DFT results

Within rev-vdW-DF2, the reaction Ru(acac)2(CO)2* → Ru(acac)(CO)2* + acac* on Ru(0001) precovered with 5.7 CO per nm² (1.59 nm² cell, acac: acetylacetonate) (remark: a lower path may have been missed; DFT didn't follow the whole path) is found to have a TS Ru···O distance (bond cleavage) of 2.67 Å, an imaginary frequency of the transition state (magnitude, rigid slab) of 60 cm^-1, a transition-state net Bader charge of the adsorbate of -0.58 e and a ΔZPE‡ (forward) of 0.03 eV.